First-principles data

Crystal, Symmetry, System, Functional, Remark, ZPE-uncorrected E_bind(Cl_i–vacancy) with attraction taken as positive [eV], "Vacancy trap binding energy for the chlorine interstitial (attraction positive, r2SCAN ZPVE included) [eV]"
Ni2Al3, P-3m1, "Cl trapped at a vacancy of Al, the lowest of the inequivalent Al sites, Cl next to 3 Al and 1 Ni, host Ni displaced off the lattice sites", PBEsol on rescaled r2SCAN geometries, "not checked against measurements; the lowest interstitial has a host atom off its site, which may take a high barrier to reach; in the undisturbed crystal it would dissolve less, bind to vacancies much more strongly and perhaps move faster; includes the vacancy's move to another kind of site", 2.42, 2.42
hexagonal TaSi2, "P6_222, no. 180", "Cl bound to the Ta vacancy, chlorine with 5 Si and 1 Ta in its coordination shell", r2SCAN+rVV10 on rescaled r2SCAN geometries, not checked against measurements, 4.24, 4.24